Calculated properties

compound, space group, case, functional, remark, result
β-Ga2O3, C2/m, "Zr on Ga's site next to a vacancy of Ga, on the Ga site with 4 O neighbours at a mean 1.84 Å and the Ga site with 4 O neighbours at a mean 1.84 Å, net spin 1 μB at charge +1 and 2 μB at charge 0, in a metastable form at charge +1", HISS, it has rearranged away from the named sites; one charge is never the lowest (negative U); may be a broken-symmetry spin state; its two charges lie on unlike sites; such values missed their lab check, "effective phonon energy (charge +1, along the +1/0 configuration coordinate) 30 meV; relaxation energy (charge 0, from the geometry of charge +1) 1.63 eV; Huang Rhys factor (charge 0, from the geometry of charge +1) 40; effective phonon energy (charge 0, along the +1/0 configuration coordinate) 37 meV; emission width at 0 K (electron capture at charge +1) 0.62 eV"
thermal ALD process for Mo5Si3 with MoCl5 as the first precursor and SiH4 as the second reactant on Si-terminated Mo5Si3(110), -, "doses: 10 Pa for 2 s then 100 Pa for 10 s, with 5 s purges", a mean-field microkinetic model on RPBE//rev-vdW-DF2 (worse than guessing on published processes), "this model missed its lab check; some by-products' volatility is assumed; no growth of Mo5Si3; that may be false, as this functional puts deposition too far uphill; the amount may depend on the film's assumed reach", net Mo growth per cycle (200 °C) 0.00 atoms/nm²; net Si growth per cycle (200 °C) 0.00 atoms/nm²; net Mo growth per cycle (300 °C) 0.00 atoms/nm²; net Si growth per cycle (300 °C) 0.00 atoms/nm²; net Mo growth per cycle (400 °C) -0.064 atoms/nm²; net Si growth per cycle (400 °C) -0.038 atoms/nm²
bare r-TiO2(110) (rutile phase), -, "surface Ti atom (bonded to 5 O, and to O of the adsorbate; 1.3 Å below the adsorbate-free surface's top heavy atom; one of 2 alike) beside reacted HCOOH (split into CHO2 (on Ti) and H (on O)), coverage 0.87 per nm²", r²SCAN+rVV10, other products may be lower, shortest bond length Ti-O 1.93 Å; longest bond length Ti-O 1.96 Å; bond length Ti-O (to the adsorbate) 2.06 Å
surface decomposition of CH4* to CH3* + H* on the Al termination of Ni2Al3(10-11), -, -, optB88-vdW//rev-vdW-DF2, the same calculation in rev-vdW-DF2 missed its lab check, activation barrier from the adsorbed reactant 1.13 eV; energy of the transition state relative to the gas-phase reactant 0.97 eV
Hf_Si near the HfO2/Si(001) interface, -, "1.3 Å into the Si from interface 2, the lower (001) face of Si against HfO2, at a site bonded to 4 Si", HSE06, one site in one model; a metastable level; includes a wider rearrangement of the stack; its depth differs with its charge, transition level above valence band of Si (+1/0) 0.04 eV; transition level below conduction band of Si (+1/0) 1.09 eV; transition level above valence band of amorphous HfO2 (+1/0) 2.89 eV; transition level below conduction band of amorphous HfO2 (+1/0) 2.66 eV
a-In–Ga–Zn–O with cation ratio In:Ga:Zn = 5:1:6, -, "In atom (bonded to 4 O and 1 H; to 5 O without the defect; 1.87 Å from the defect) at interstitial H (charge -1; as H on metal; nearest metals Zn at 1.7 Å, In at 1.9 Å, Zn at 2.2 Å, Zn at 3.3 Å and In at 3.5 Å)", LAK on r²SCAN geometries, "such values missed their lab check, which had only other elements; a learned potential made the glass; usually not the lowest form at this charge", quadrupole coupling C_Q of ¹¹⁵In 336 MHz
α-cristobalite SiO2(101) slab bearing 4.9 single silanols (≡Si-OH) per square nanometer of surface, -, "band of the O-H stretch of weakly hydrogen-bonded OH bonded to Si (the lower in wavenumber of 2 such; one mode per cell) at the reacting site after the step O-SiMe3* + ZnEt2 → O-ZnEt* + SiMe3Et (earlier: SiMe3(NMe2) binds at O-H and loses NMe2 as HNMe2), 1.6 nm² cell", r²SCAN+rVV10, the product may have lower forms, mean length of the stretching bonds 0.970 Å; Cartesian force constant between the bond's two atoms (along the bond) 46.7 eV/Å²; hydrogen-bond length from H to O 2.31 Å
"polar o-phase HfO2 (Pca21, No. 29) with S at an anion-site fraction of 6.25%", -, "stress-free, Hf32O60S4 cell", r²SCAN+rVV10, -, mean Bader charge of Hf 2.70 e; mean Bader charge of O -1.36 e; mean Bader charge of S -1.16 e
"lone Co adatom on the Ti-alloyed Ru(0001) surface, with Ti in 25% of top-layer sites", -, -, r²SCAN+rVV10, this method missed its lab check on metal adatoms; the added element's arrangement is assumed, adsorption energy from the free atom (negative if bound) -4.371 eV
w-aluminium nitride, -, "As-on-Al substitution, charge -1, 1 unpaired electron, no free-carrier scattering, 1e20 defects/cm³, averaged over directions", PBEsol (partly with r²SCAN force constants) + T-matrix and Boltzmann transport, "the same calculation in r2SCAN missed its lab check on dopants that give free carriers; the defect's scattering is probably a little low; leaves out scattering by the defect's spin or reorientation; from a small supercell, whose images affect the defect strongly", lattice thermal conductivity at 300 K (free paths limited by boundaries to 20 nm) 24.7 W/(m K); lattice thermal conductivity at 300 K (free paths limited by boundaries to 100 nm) 44.0 W/(m K); lattice thermal conductivity at 300 K (free paths limited by boundaries to 1000 nm) 61.6 W/(m K)
sphalerite-type cadmium(II) telluride, -, "Ti-on-Cd substitution, net spin 1 μB at charge +1 and 2 μB at charge 0", r²SCAN, "such barriers missed their lab check, and real ones can be far lower", classical capture barrier from the configuration-coordinate curves (electron capture at charge +1) 0.11 eV; Marcus capture barrier (electron capture at charge +1) 0.10 eV; Marcus capture barrier (hole capture at charge 0) 0.26 eV
Si vacancy near the interface of HfO2/SiO2 on Si (110), -, "6.5 Å into the Si from interface 1, the upper (110) face of Si against SiO2, at a site bonded to 4 Si", HSE06, one site in one model; a broken-symmetry spin state, "net spin moment (charge state 0) 0.00 μB; shortest distance across the vacancy, Si-Si (charge state 0) 2.67 Å; largest Hirshfeld spin of one atom, on Si (charge state 0) -0.40 μB"
reaction IrO(cod)* → Ir(cod)* + O* on Ir(100), -, "cod: 1,5-cyclooctadiene", harmonic transition-state theory on rev-vdW-DF2, this method missed its lab check on barriers, "log10 of the forward rate constant in s⁻¹ (200 °C) 9.2; log10 of the forward rate constant in s⁻¹ (300 °C) 9.9; log10 of the forward rate constant in s⁻¹ (400 °C) 10.4; log10 of the backward rate constant in s⁻¹ (300 °C, per site at unit coverages) 5.7"
"transfer of H from adsorbed Rh(Me-amd)(CO)2 to the surface, giving Rh(CH3NC(CH3)NCH2)(CO)2* and H*, on Rh(111) carrying 6.4 CH3 per nm²", -, "1.57 nm² cell, Me-amd: N,N'-dimethylacetamidinate", rev-vdW-DF2, this method missed its lab check on clean surfaces' barriers; any barrier to entering the layer is left out, energy of the transition state relative to the gas-phase reactant -1.56 eV
an O vacancy with added H near the interface of amorphous Al2O3 on β-Ga2O3(-201), -, 3.1 Å into the amorphous Al2O3 from interface 1, HSE06, one site in one model, "net spin moment (charge state +1) 0.00 μB; length of the H atom's shortest bond, to Al (charge state +1) 1.730 Å; intrinsic atomic orbital (IAO) charge of the H atom (charge state +1) -0.28 e"
the gas-phase dissociation Y(OAc)3⁻ → Y(OAc)2 + OAc⁻, -, -, ωB97M-V//ωB97X-D3(BJ), not checked against measurements; the ion is at best metastable, dissociation energy at 0 K 2.69 eV
a Si dangling bond (backed by two O and one Si) near the interface of SiO2 on Si(001) (model 2), -, "0.9 Å into the amorphous SiO2 from interface 1, total charge 0, reaction: Si-H + NH3 → Si-NH2 + H2", HSE06, one path at one site in one model; not checked against measurements, forward barrier 1.32 eV; reverse barrier 0.80 eV; reaction energy (final less initial state) 0.51 eV
clean (10-10) surface of GaN, -, "reaction Ga(CH3)3(g) → Ga(CH3)2* + CH3* (dissociative adsorption; Ga(CH3)2 goes to the N atom and CH3 to the B atom) at two bonded surface atoms (bare B and bare N), 1.32 nm² cell", transition-state theory on r²SCAN+rVV10, this method missed its lab check on barriers, "log10 of the rate of crossing the barrier in s⁻¹ (from the gas at 1 Torr, per free site, 700 °C) 1.4; log10 of the rate of crossing the barrier in s⁻¹ (from the gas at 1 Torr, per free site, 900 °C) 1.0; log10 of the rate of crossing the barrier in s⁻¹ (from the gas at 1 Torr, per free site, 1100 °C) 0.8; log10 of the rate constant of crossing the barrier in s⁻¹ (from the adsorbed state, 700 °C) 7.8; log10 of the rate constant of crossing the barrier in s⁻¹ (from the adsorbed state, 900 °C) 8.6; log10 of the rate constant of crossing the barrier in s⁻¹ (from the adsorbed state, 1100 °C) 9.1"
reaction Ru(chd)(CO)3* → Ru(cyclo[CH2CHCHCHCHCH])(CO)3* + H* on Al-terminated RuAl(100) precovered with 16.1 H per nm², -, "1.61 nm² cell, chd: 1,3-cyclohexadiene", rev-vdW-DF2, this method missed its lab check on clean surfaces' barriers; it binds differently on the clean surface, "energy of the transition state less that on the clean surface, both relative to the gas -0.32 eV"
"N/CoSi2(111) (Si-Co-Si trilayer termination) at 12.8 N nm⁻², from the clean surface", -, 1.10 nm² cell, r²SCAN+rVV10, "a rebuilt layer, which a real surface needn't reach", number of broken back bonds in the cell 43
parallel bilayer of CdI2-type ZnCl2 on GaS sliding from AbbA BcA to AbbA CaB stacking, -, "sites lettered from the bottom, anions in capitals, strained to a common lattice", optB86b-vdW, not checked against measurements; this method probably binds layers somewhat too strongly, interlayer binding energy (in AbbA BcA stacking) 17.73 meV/Å²; sliding barrier (out of AbbA BcA stacking) 11.44 meV per unit cell; sliding barrier per area (out of AbbA BcA stacking) 1.034 meV/Å²; sliding barrier (out of AbbA CaB stacking) 11.01 meV per unit cell
4H-carborundum, -, "F-C pair (F_{C}–C_{Si}), 4H polytype, charge +2, spin 1/2, on the hexagonal site of Si and the quasi-cubic site of C, about Cs symmetry, nucleus: C with 4 Si at 1.88 to 1.89 Å, 4.42 Å from the atom with the most spin, mean of 2 alike", PBEsol on HSE06 geometries, -, isotropic ¹³C hyperfine coupling a 25.1 MHz; axial ¹³C hyperfine coupling b (A∥ = a + 2b) 1.35 MHz; net spin on the atom (in its Voronoi cell) 0.017 electrons
uncoated NiAl(110) substrate, -, "ordered monolayer of the carboxylic acid C3H6O2 (R-COOH → RCOO* + ½ H2, R = ethyl), 4.33 molecules per nm², 1 per cell", BEEF-vdW on rev-vdW-DF2 geometries, not checked against measurements, "reaction energy per molecule (from the uncoated surface and the gas, negative if favourable) -1.47 eV; work function of the uncoated surface 4.93 eV"
amorphous In-Ga-Zn oxide (In:Ga:Zn = 3:1:2), -, "O atom (bonded to 1 Ga and 2 Zn; 3.02 Å from the defect) at an O vacancy with one H 3.6 Å away (charge -1; as H on metal; the missing O was bonded to 3 In and 1 Ga; the metals nearest to the vacant site are Zn at 1.5 Å, Ga at 1.6 Å, In at 2.5 Å, Zn at 2.8 Å and Zn at 3.5 Å)", HSE06 on r²SCAN geometries, "such values missed their lab check; a learned potential made the glass; it may ionize in a larger cell; metals trap two of the electrons, and in HSE06 such forms are almost never as stable as charge +1", quadrupole coupling C_Q of ¹⁷O 5.26 MHz
In–N bond cleavage in In(OH)2(H2O)-NHIn(OH)2(H2O) (a cluster model of InN) by HF2⁻ in aqueous solution, -, "3 further explicit waters, etchant at 1 mol/L, a path on which the metal first binds the new group", ωB97M-V/C-PCM//B3LYP-D4, "this method missed its lab check; includes the metal's uptake of water; the metal may hold too few waters; forms with a further bridge, which can be much lower, were left out", "Gibbs energy of the reactant complex relative to the separated reactants (25 °C) -69.2 kJ/mol; Gibbs energy of the second transition state relative to the separated reactants (In-F forms, 25 °C) -57.0 kJ/mol; Gibbs energy of the third transition state relative to the separated reactants (In-N breaks, 25 °C) -33.3 kJ/mol"
one additional F atom incorporated in an amorphous W2C matrix, -, "in one cell, at the highest saddle of the easiest endless path, with nearby atoms W 2.13, W 2.18, W 2.24, C 2.26, C 2.40, W 2.48, W 2.65, W 2.72 Å away, without zero-point energy", PBEsol on rescaled r²SCAN geometries, "not checked against measurements; a most stable site has a host atom moved to another place, and a lower one may have been missed; for H in metallic glasses such barriers are mostly above the measured ones; a learned potential made the glass", activation energy of diffusion 2.27 eV
magnesium monoxide (MgO), Fm-3m, "Ga-F pair (Ga_{Mg}–F_{O}), in its lowest form at each charge", r²SCAN, not checked against measurements, lowest principal value of the elastic dipole (positive if it expands the crystal) (charge 0) 12.5 eV; middle principal value of the elastic dipole (positive if it expands the crystal) (charge 0) 12.5 eV; highest principal value of the elastic dipole (positive if it expands the crystal) (charge 0) 12.7 eV
Al substituting for Ni at the Σ3 (111)[1-10] symmetric tilt grain boundary in fluorite NiSi2, -, one solute atom per 0.88 nm², RPBE, not checked against measurements; the solute relaxes over 1 Å off that site, segregation energy from a substitutional site in bulk NiSi2 (negative if bound) (most stable site) -1.20 eV
bare amorphous Al2O3, -, "C atom (bonded to 3 H, and to Al of the surface) of intact adsorbed InMe3, coverage 0.90 per nm²", r²SCAN+rVV10, "one small patch, and a learned potential made the glass; partly dissociated, with a bond stretched by over 18%; at best metastable, as a reacted form is lower", shortest bond length C-H 1.09 Å; longest bond length C-H 1.10 Å; bond length C-Al (to the surface) 2.02 Å; height above the adsorbate-free surface's top heavy atom 1.8 Å
amorphous InGaZnO4 of low density (4.75 g/cm³), -, "In atom (bonded to 3 O and 1 H; to 4 O without the defect; 1.87 Å from the defect) at an O vacancy with one H 4.3 Å away (charge +1; as H on metal; the missing O was bonded to 2 In and 1 Ga; the metals nearest to the vacant site are Ga at 1.9 Å, In at 2.4 Å, In at 2.9 Å, Zn at 3.3 Å and Zn at 4.0 Å)", r²SCAN, "not checked against measurements; a learned potential made the glass; without the cell's charged background, about 0.2 eV higher per unit of positive charge; with the core hole its sign may differ", initial-state In 1s binding-energy shift (relative to its element's mean in the defect-free film) 0.83 eV; initial-state In 1s binding-energy shift (relative to the same atom without the defect) 0.47 eV
the sublimation 1/2 In2(dmae)2(Me)4(s) → InC6H16NO(g), -, "molecular crystal, space group Pna21", rev-vdW-DF2, this method missed its lab check on differences between like compounds, change in zero-point energy on sublimation -3.9 kJ/mol
wz-Zn0.67Mg0.33O with 4.17% of the O sites vacant and no compensating defects, -, "stress-free, one quasi-random Zn32Mg16O46 cell, lowest unconstrained path found for polarization reversal in 48 formula units", HSE06 on r²SCAN+rVV10 geometries, the saddle is unconfirmed, calculated band gap (at the transition state) 2.47 eV